Computed values

compound	space group	system	method	remark	top zone-centre optical mode [cm⁻¹]	lab value
Li3Ga	Fm-3m	-	DFT (LDA)	without LO-TO splitting	404	-
CaNaSCl	R3m	-	optPBE-vdW	without LO-TO splitting	280	-
yttrium niobate	C2/m	-	MACE-MPA-0 (machine-learned potential)	without LO-TO splitting	819	YNbO4 (M fergusonite (monoclinic), C2/c): highest zone-centre phonon 815 cm⁻¹ (powder, Raman-active modes only, Raman spectroscopy)
HgZnSeS	Cc	-	DFT-r2SCAN	without LO-TO splitting	305	-
antifluorite lithium telluride	-	-	DFT-r2SCAN	without LO-TO splitting	301	-
Cs4GaBr5	I4	-	DFT-r2SCAN	without LO-TO splitting	143	-
KClF6	R-3	+0.75% uniaxial strain along [11-20]	r2SCAN+D3(BJ)	without LO-TO splitting	572	-
Nb₂Ni₃Co	R3̄m	pressure: 7.5 GPa	DFT-PBEsol	without LO-TO splitting	420	-